Computed values

Compound & Space group & Theory & Remark & Net moment [μB per atom] \\
\hline
triclinic CoNi7Si8 & P-1 & r2SCAN+rVV10 & - & 0.0 \\
Mg2CdSe3 & Cmc21 & DFT (r2SCAN) & - & 0.0 \\
hexagonal Nb4GaSnC2 & P-6m2 & DFT (r2SCAN) & - & 0.0 \\
monoclinic BaPd3Bi2 & C2/m & DFT (r2SCAN) & - & 0.0 \\
rhombohedral NiTi4V7O28 & R3 & HSEsol & the magnetic order is undecided & 0.1 \\
orthorhombic Bi2ZnB2O7 & Pba2 & DFT (r2SCAN) & - & 0.0 \\
CaTi2SnO6 & Amm2 & DFT-PBEsol & - & 0.0 \\
tetragonal La5PS4 & I4/mmm & r2SCAN+rVV10 & - & 0.0 \\
rhombohedral Mg2Pt3Ga & R-3m & DFT (r2SCAN) & - & 0.0 \\
tetragonal Zr4Co4Ge7 & I4/mmm & DFT (r2SCAN) & - & 0.0 \\
cubic Rh3Ge7 & Im-3m & DFT (r2SCAN) & - & 0.0 \\
monoclinic ZrSnSe4 & P2/m & DFT (r2SCAN) & - & 0.0 \\